Simulation summary

When Si at the Σ7 (321)[-111] symmetric tilt grain boundary in bcc Mo (site of lowest segregation energy, one solute atom per 0.93 nm²) is calculated with DFT-r2SCAN, the r_min(Si–Mo) measured from the solute is 2.50 Å, the Bader partial charge of the Si impurity atom is -0.61 e and the Voronoi atomic volume of segregated Si is 14.7 Å³.